Computed values

Task: estimate the PET-OMAD-S (machine-learned potential) result for SnSi₃ (space group P3m1) (-1.6% uniaxial strain along [11-20]).
Answer: lowest optical phonon at the zone centre (negative if imaginary) 60.42 cm⁻¹